[r²SCANh] Li5Cu3S4 (space group P-43m): calculated minimum vertical gap between the valence and conduction bands = 2.71 eV, crystal density = 3.40 g cm⁻³, energy relative to competing phases = 10 meV per atom
[r2SCAN] Mn3Ge2Te6 (space group P-31c): calculated minimum vertical gap between the valence and conduction bands = 0.69 eV